Computed values

Within DFT (r2SCAN), a freestanding 0.63-nm-diameter nanowire oriented along the [001] direction of MoSi<sub>2</sub> (I4/mmm, no. 139) (one 18-atom Mo<sub>6</sub>Si<sub>12</sub> unit per period, alternative magnetic configuration with atomic moments totaling 0.5 μB, the largest 0.13 μB) (remark: not checked against measurements; another spin state competes) is found to have a ballistic Landauer conductance normalised to wire cross-sectional area (axial current, 300 K) of 1.13 ×10¹⁵ S/m².